Simulation summary

## SiO₂ (amorphous, Si-CH₃ coverage 4.1 nm⁻²), etch step (*O)3Si(CH3) + HF(g) + HF(g) → (*O)2SiF(CH3) + *OH + HF(g) (HF breaking the Si-O back bond, with a second HF as the proton's relay), Si site, reactant r(Si-O) = 1.61, 1.64, 1.66 Å and r(Si-C) = 1.84 Å, rupture of the 1.66 Å bond, A_cell = 1.45 nm²
r²SCAN+rVV10 results
remark: may include the release of crowding strain; one patch of a glass that a learned potential made; one site of one small amorphous model
new Si-F bond length in the product: 1.59 Å
new O-H bond length in the product: 0.97 Å

## Si(111), with one F on each top Si atom, etch step (*Si)3Si• + C2F6(g) → (*Si)3SiF + CF3(CF2)(g) (the dangling bond taking F from C2F6), 1.15 nm² cell
r²SCAN+rVV10 results
new Si–F bond length in the product: 1.60 Å